| Formula | Symmetry | Functional | Remark | E_f [eV atom⁻¹] |
|---|---|---|---|---|
| NbWSe4 | P-3m1 | SCAN | doubtful: it includes the strain energy of another functional's geometry | -0.69 |